Sr2Ag3In6 (space group P-62m, #189)
functional: GGA-PBEsol
formation energy from the elements: -0.29 eV atom⁻¹

Y4Ag2ZnAl (space group R-3m), (10-10) surface, 7.3 Å film
functional: GGA-PBEsol
surface energy γ: 1.30 J m⁻²

Pd4Cu5 (space group I4/mmm), (110) surface, 17.0 Å film
functional: HSE
calculated band gap Eg: 0.00 eV

Cs2PdCuCl6 (space group I4/mmm), Br substituting for Cl (next to 1 Cu), 1 in 24
functional: HSE
density of electronic states g(E) within roughly 0.4 eV on either side of the Fermi level: 0.199 states/eV per atom